{"compound": "Y3ScGaInN6", "space_group": "Cm", "method": "TPSS", "remark": "doubtful: it includes the strain energy of another functional's geometry", "ΔE_mix vs. Cm Y3Sc2InN6 and Cm Y3Ga2InN6 [meV/atom]": 10.23}